First-principles data

Within WC, Al2GeS(110) (No. 122) (5.9 Å thick film) is found to have a workfunction of 4.9 eV.
A neutral Au-on-In antisite in Au5Ag4In2 (Pbam) (44-atom cell, from the pure elements) was studied in DFT (LDA) (remark: doubtful: it includes the strain energy of another functional's geometry), where its ΔE_f equals 0.6 eV.